r2SCAN gives Au3 Fe3 Mo1 Sn1 Zn1 [P4mm] a calculated band gap of 0.00 eV. r²SCAN+U predicts that BaNi2SiO6 [P1] has a formation energy of -2.09 eV/atom. r2SCAN gives Mg2 Zr1 [I4/mmm] a density of 3.40 g/cm³, a cohesive energy of 3.03 eV/atom and a states at Fermi level of 0.532 per eV per atom. r²SCAN+rVV10 gives Al1 As2 Cu3 [C2/m] a density of 6.00 g/cm³, an energy above competing phases of 34 meV/atom, a cohesive energy of 3.88 eV/atom and a states at Fermi level of 0.17 per eV per atom. r2SCAN predicts that K4LiSn2N3 [I4/mmm] has a formation energy of -0.03 eV/atom. r2SCAN predicts that Ge1 Po4 Ra1 Tl2 [P-42_1c] has a density of 8.27 g/cm³, an energy above competing phases of 15 meV/atom and a cohesive energy of 2.82 eV/atom. r2SCAN gives Fe2 Mn2 Si5 V2 [Ibam] a largest atomic moment of 2.06 μB, a magnetisation of 0.00 T, a size of the spin polarisation at Fermi level of 0.00 % and a lead of parallel spins over the best other order of -23 meV per magnetic atom. r²SCAN+DMFT at 600 K with a fixed double counting, paramagnetic predicts that low-temperature Mn4Al11 (double counting: fixed, bands: r2scan, kelvin: 600) has a paramagnet's gap by DMFT of 0.0 eV, a paramagnet's largest lasting local moment along one axis by DMFT of 1.14 μB and a largest instantaneous local moment along one axis by DMFT of 2.18 μB. r²SCAN+rVV10 predicts that RuWO6 [P21] has a largest atomic moment of 0.83 μB, a magnetisation of 0.00 T and a size of the spin polarisation at Fermi level of 90 %. r²SCAN+rVV10 predicts that Np1 Pd2 Sb1 [P2_1/c] has a formation energy of -0.73 eV/atom. r²SCAN+rVV10 gives Ag4 Bi2 Mg1 [C2/m] a volume of 22.6 Å³/atom. r2SCAN gives B3 Nb2 Rh2 [Cmcm] a volume of 11.3 Å³/atom.